Simulation summary

Within PBEsol + Landauer transport, S guest atoms at the symmetric (11-24)[1-100] tilt boundary of hcp Ru (interstitial segregant, 3.1 atoms/nm² of boundary) (remark: the same calculation in r2SCAN missed its lab check on pure metals' clean boundaries; may not be converged) is found to have a segregation-induced change in GB specific resistance of -0.118 fΩ m², an ASR (area-specific resistance) of 0.623 fΩ m², an electron reflection coefficient R (mean) of 52.2 % and an area-normalised Landauer conductance, G/A of 0.8372 ×10¹⁵ S/m².
N at the Σ9 (114)[1-10] symmetric tilt grain boundary in bcc W (interstitial segregant, 1.17 atoms/nm² of boundary) was studied in LAK + Landauer transport (remark: the same calculation in r2SCAN missed its lab check on pure metals' clean boundaries; may not be converged), where its segregation-induced change in GB specific resistance equals -0.010 fΩ m², its ASR (area-specific resistance) equals 1.54 fΩ m², its electron reflection coefficient R (mean) equals 54.1 % and its area-normalised Landauer conductance, G/A equals 0.3520 ×10¹⁵ S/m².
Within LAK + Landauer transport, Cu at a symmetric tilt GB (Σ11, GB plane (113), rotation axis [1-10]) in Mo (bcc) (replacing Mo, 1.01 solute atoms per nm²) (remark: the same calculation in r2SCAN missed its lab check on pure metals' clean boundaries; may not be converged) is found to have a segregation-induced change in GB specific resistance of 0.039 fΩ m², an ASR (area-specific resistance) of 0.949 fΩ m², an electron reflection coefficient R (mean) of 52.7 % and an area-normalised Landauer conductance, G/A of 0.5557 ×10¹⁵ S/m².
N at the Σ3 (112) symmetric tilt boundary with a [1-10] tilt axis in fcc iridium (interstitial segregant, 2.76 atoms/nm² of boundary) was studied in r2SCAN + Landauer transport (remark: this method missed its lab check on pure metals' clean boundaries; the solute changed the boundary's structure; may not be converged), where its segregation-induced change in GB specific resistance equals -0.039 fΩ m², its ASR (area-specific resistance) equals 0.536 fΩ m², its electron reflection coefficient R (mean) equals 51.7 % and its area-normalised Landauer conductance, G/A equals 0.9651 ×10¹⁵ S/m².
Within LAK + Landauer transport, Ni_Cu substitution at the (112)[1-10] STGB in θ-CuAl2 (with 1.21 solute atoms per square nanometre) (remark: the same calculation in r2SCAN missed its lab check on pure metals' clean boundaries; may include another fault beside the boundary; a lower structure may exist; may not be converged) is found to have a segregation-induced change in GB specific resistance of 0.018 fΩ m², an ASR (area-specific resistance) of 0.631 fΩ m², an electron reflection coefficient R (mean) of 38.0 % and an area-normalised Landauer conductance, G/A of 0.6032 ×10¹⁵ S/m².
Within r2SCAN + Landauer transport, the Σ27 (115)[1-10] symmetric tilt GB in fcc Cu containing H (interstitial segregant, 1.0 atoms/nm² of boundary) (remark: this method missed its lab check on pure metals' clean boundaries; may depend on the cell's size; may not be converged; the boundary changed form in its last relaxation) is found to have a segregation-induced change in GB specific resistance of 0.024 fΩ m², an ASR (area-specific resistance) of 0.146 fΩ m², an electron reflection coefficient R (mean) of 14.1 % and an area-normalised Landauer conductance, G/A of 0.9702 ×10¹⁵ S/m².
Within LAK + Landauer transport, Mg substituted on the Sc site at the Al3Sc (L1₂) Σ11 (113)[1-10] symmetric tilt boundary (with 1.81 solute atoms per square nanometre) (remark: the same calculation in r2SCAN missed its lab check on pure metals' clean boundaries; may not be converged) is found to have a segregation-induced change in GB specific resistance of -0.17 fΩ m², an ASR (area-specific resistance) of 1.61 fΩ m², an electron reflection coefficient R (mean) of 47.8 % and an area-normalised Landauer conductance, G/A of 0.2977 ×10¹⁵ S/m².
Within LAK + Landauer transport, Sn substituting for Ru at the Σ3 (111)[1-10] symmetric tilt grain boundary in CsCl-type RuAl (with 6.49 solute atoms per square nanometre) (remark: the same calculation in r2SCAN missed its lab check on pure metals' clean boundaries; the solute hardly binds there; the solute's site lies off the boundary plane; the solute changed the boundary's structure; may not be converged) is found to have a segregation-induced change in GB specific resistance of 0.82 fΩ m², an ASR (area-specific resistance) of 2.35 fΩ m², an electron reflection coefficient R (mean) of 76.5 % and an area-normalised Landauer conductance, G/A of 0.3260 ×10¹⁵ S/m².
Within LAK + Landauer transport, Ru at the Σ9 (221)[1-10] symmetric tilt grain boundary in fcc Rh (substituting for Rh, 2.31 solute atoms per nm²) (remark: the same calculation in r2SCAN missed its lab check on pure metals' clean boundaries; may not be converged) is found to have a segregation-induced change in GB specific resistance of 0.035 fΩ m², an ASR (area-specific resistance) of 0.432 fΩ m², an electron reflection coefficient R (mean) of 49.6 % and an area-normalised Landauer conductance, G/A of 1.147 ×10¹⁵ S/m².
Mn replacing Si at the (113) twin boundary of C54-type TiSi2 (areal solute density 1.4 atoms/nm², lattice parameters ordered a < b < c) was studied in r2SCAN + Landauer transport (remark: this method missed its lab check on pure metals' clean boundaries; the solute changed the boundary's structure; may not be converged), where its segregation-induced change in GB specific resistance equals 0.32 fΩ m², its ASR (area-specific resistance) equals 1.99 fΩ m², its electron reflection coefficient R (mean) equals 54.5 % and its area-normalised Landauer conductance, G/A equals 0.2735 ×10¹⁵ S/m².